Computed values

## Ca3(BO3)P [P63/mmc], at 600 K
r2SCAN meta-GGA results
lattice component of thermal conductivity (κl): 1.8 W/(m K)
isotopically pure κph: 1.8 W/(m K)
lattice thermal conductivity of a polycrystal with 100 nm grains: 1.6 W/(m K)
lattice component of thermal diffusivity: 0.79 mm²/s
isochoric heat capacity per unit volume: 2.27 MJ/(m³ K)
anharmonic phonon line width in % of frequency (heat-capacity-weighted average): 6.4

## CrF4Sr [I4/mcm], at a temperature of 300 K
r2SCAN+U results
κph ∥ a: 3.8 W/(m K)
b-direction phonon thermal conductivity kph: 3.8 W/(m K)
c-axis phonon thermal conductivity kph: 4.1 W/(m K)

## MgSiTeO6 [P-31c], at 600 K
r2SCAN meta-GGA results
κph ∥ a: 8.8 W/(m K)
b-direction phonon thermal conductivity kph: 8.8 W/(m K)
c-axis phonon thermal conductivity kph: 3.6 W/(m K)

## CeH7Mg2 [P41212], at a temperature of 300 K
r2SCAN meta-GGA results
lattice component of thermal conductivity (κl): 6.1 W/(m K)
isotopically pure κph: 6.3 W/(m K)
lattice thermal conductivity of a polycrystal with 100 nm grains: 3.9 W/(m K)
lattice component of thermal diffusivity: 3.0 mm²/s
isochoric heat capacity per unit volume: 2.01 MJ/(m³ K)
anharmonic phonon line width in % of frequency (heat-capacity-weighted average): 2.7

## F5Pd2Rb [Imma], at a temperature of 300 K
r2SCAN meta-GGA results
lattice component of thermal conductivity (κl): 1.1 W/(m K)
isotopically pure κph: 1.1 W/(m K)
lattice thermal conductivity of a polycrystal with 100 nm grains: 1.0 W/(m K)
lattice component of thermal diffusivity: 0.48 mm²/s
isochoric heat capacity per unit volume: 2.24 MJ/(m³ K)
anharmonic phonon line width in % of frequency (heat-capacity-weighted average): 7.7

## Ca5Ga6O14 [Cmc21], at a temperature of 600 K
r2SCAN meta-GGA results
κph ∥ a: 1.6 W/(m K)
b-direction phonon thermal conductivity kph: 1.5 W/(m K)
c-axis phonon thermal conductivity kph: 1.6 W/(m K)

## AlIrLaO6 [P-31c], at a temperature of 600 K
r2SCAN meta-GGA results
κph ∥ a: 2.7 W/(m K)
b-direction phonon thermal conductivity kph: 2.7 W/(m K)
c-axis phonon thermal conductivity kph: 2.2 W/(m K)

## TiGe2O6 [C2/c], at 300 K
r2SCAN meta-GGA results
κph ∥ a: 2.6 W/(m K)
b-direction phonon thermal conductivity kph: 2.7 W/(m K)
c-axis phonon thermal conductivity kph: 4.8 W/(m K)

## CrF6In2 [P-1], at a temperature of 300 K
r2SCAN+U results
lattice component of thermal conductivity (κl): 1.5 W/(m K)
isotopically pure κph: 1.5 W/(m K)
lattice thermal conductivity of a polycrystal with 100 nm grains: 1.4 W/(m K)
lattice component of thermal diffusivity: 0.65 mm²/s
isochoric heat capacity per unit volume: 2.38 MJ/(m³ K)
anharmonic phonon line width in % of frequency (heat-capacity-weighted average): 5.9

## MnNiSe2 [P-3m1], at a temperature of 300 K
r2SCAN meta-GGA results
lattice component of thermal conductivity (κl): 3.8 W/(m K)
isotopically pure κph: 3.9 W/(m K)
lattice thermal conductivity of a polycrystal with 100 nm grains: 3.2 W/(m K)
lattice component of thermal diffusivity: 1.7 mm²/s
isochoric heat capacity per unit volume: 2.23 MJ/(m³ K)
anharmonic phonon line width in % of frequency (heat-capacity-weighted average): 2.2

## HfTaMoO6 [P-31c], at 300 K
r2SCAN+U results
κph ∥ a: 13 W/(m K)
b-direction phonon thermal conductivity kph: 13 W/(m K)
c-axis phonon thermal conductivity kph: 9.2 W/(m K)

## Ca2CrNbO6 [P21/c], at a temperature of 300 K
r2SCAN+U results
lattice component of thermal conductivity (κl): 7.3 W/(m K)
isotopically pure κph: 7.3 W/(m K)
lattice thermal conductivity of a polycrystal with 100 nm grains: 4.9 W/(m K)
lattice component of thermal diffusivity: 2.6 mm²/s
isochoric heat capacity per unit volume: 2.79 MJ/(m³ K)
anharmonic phonon line width in % of frequency (heat-capacity-weighted average): 1.7